r2SCAN+U predicts that AlRh3Ir8V12O48 (C2/m) has a magnetic moment per atom of 0.00 μ_B/atom.

HSE06+D3 gives PtP2 (#166) a magnetic moment per atom of 0.00 μ_B/atom.

r2SCAN gives MoON (#7) a magnetic moment per atom of 0.00 μ_B/atom.

r2SCAN predicts that RuPdAs6 (#201) has a magnetic moment per atom of 0.00 μ_B/atom.